DFT results

| Crystal | System | Method | Remark | Result |
|---|---|---|---|---|
| cyclo[C(CHC)CHCHCHCH]* → CHCHCHCHCCHC* on Rh(111) | - | optB88-vdW//rev-vdW-DF2 | not checked against measurements | ΔE_rxn (species adsorbed separately) 0.34 eV |
| trigonal lithium niobate | Zn substitutional on Li | r2SCAN with HSE06 band edges | a further charge may be stable; this method missed its lab check | maximum stable charge state, q_max 1 e; lowest value of q among the stable charge states 0.00 e |
| amorphous Ta₂O₅ surface bearing 4.7 OH groups per nm² | reaction [C6H6N]* + MoCl5 → Cl* + [C6H6N]MoCl4 at a full inhibitor layer of aniline (bound by aniline + OH* → C6H6N* + H2O; 3.9 per nm²), less one molecule per cell,, surface cell area 1.27 nm², p = 10 Pa | transition-state theory on r2SCAN+rVV10 | not checked against measurements; an unconfirmed saddle; one patch of a glass that a learned potential made; the adsorbed precursor is ionized, so this holds only at about one per cell; the slab has a lower form; with estimated vibrations | kB T² d ln k/dT for the reaction from the adsorbed state at 400 °C 0.45 eV; log10 of the frequency factor for reaction of the adsorbed molecule in s⁻¹ at 400 °C 12.0; log10 of the rate constant from the adsorbed state in s⁻¹ at 400 °C 8.6 |
| zinc blende Al0.75Sc0.25N with Zn on 6.25% of the cation sites and compensating vacancies on 2.08% of the N sites | stress-free, one quasi-random Al33Sc12Zn3N47 cell | r2SCAN | not checked against measurements | energy relative to the wurtzite phase 97.9 meV per formula unit |